Simulation summary

GaAl3P3As in R3m / HSE / volume 21.1 Å³ per atom
Al2 S2 Se3 in Cm / RS-DDH / calculated band gap 2.75 eV
C₂H₅F₆N₂Bi in P2₁/c / r2SCAN+D4 / mean electron mass 2.01 electron masses
Mn3Co4Ge in Cmmm / BEEF-vdW / net moment 1.64 μB per atom
MnCl₂ (manganese chloride) in Cmc2₁ / HISS / net moment 0.00 μB per atom
Al1 Ga3 N2 Sb2 in Pm / r²SCAN / density 5.547 g/cm³ / mean distance to the nearest neighbour 2.122 Å / lattice constant a 4.459 Å / lattice constant b 3.374 Å / lattice constant c 10.10 Å / β of the conventional cell 90.26 °
YFeSi in Pnma / HSE / calculated band gap 0.00 eV
ZnTiN₂ (zinc titanium nitride) in I4₁/amd / PET-MAD-S 1.6 (machine-learned potential) / shear modulus (Hill average) 114.2 GPa / Young's modulus (Hill average) 288.6 GPa / elastic constant C11 386.0 GPa / elastic constant C12 197.8 GPa / elastic constant C13 136.2 GPa / elastic constant C33 222.8 GPa
C₁₂H₁₆NiO₂S₈ in P1̄ / HSE06+D3(BJ) / mean electron mass 2.11 electron masses
B2 Cd1 F2 O3 in P31m / r2SCAN+rVV10 / volume 9.1 Å³ per atom
In2GaTeSe2 in Cm / HSE06+D3 / calculated band gap 1.22 eV
beta-BeO, uniaxial strain ε = -2% along [100] / GLLB-SC / mean electron mass 0.60 electron masses